Computed values

Task: estimate the r²SCAN with HSE06 band edges result for Li on Bi's site in Aurivillius-phase SrBi2Ta2O9 (space group Cmc21) (in the growth that favours it most, with chemical potentials relative to the elements of -2.85 eV for Li and -1.66 eV for Bi) (remark: not checked against measurements).
Answer: E_form at the VBM (q = +4) 0.03 eV, E_form at the VBM (q = +3) -0.28 eV, E_form at the VBM (q = +2) 0.68 eV, E_form at the VBM (q = +1) 1.98 eV, E_form at the VBM (q = -2) 5.23 eV and E_form (EF at midgap) 1.47 eV

Q: What does r²SCAN+rVV10 with HSE06 band edges give for interstitial Ti in MgZnSe2 (space group P-4m2) (an ordered alloy, in the growth that favours it most, with chemical potentials relative to the elements of -1.02 eV for Ti) (remark: a lower state may be missing; an unsure finite-size correction; not checked against measurements)?
A: The E_form at the VBM (q = +4) is -1.63 eV and the E_form at the VBM (q = +3) is -1.38 eV.

Task: estimate the r²SCAN with HSE06 band edges result for Sb on Ga's site in luzonite Ga3AlAs4 (space group P-43m) (an ordered alloy, in the growth that favours it most, with chemical potentials relative to the elements of 0 eV for Sb and -0.9 eV for Ga) (remark: not checked against measurements).
Answer: E_form at the VBM (q = +2) 0.09 eV, E_form at the VBM (q = +1) 0.79 eV, E_form at the VBM (q = 0) 1.92 eV, E_form at the VBM (q = -1) 3.75 eV, E_form at the VBM (q = -2) 5.73 eV and E_form (EF at midgap) 1.62 eV